Calculated properties

Q: What does HSE06@PBE give for Cs5RbCl6 (P-3m1)?
A: The calculated largest energy gap near the Fermi level is 6.293 eV and the calculated energy gap between occupied and unoccupied states is 6.293 eV.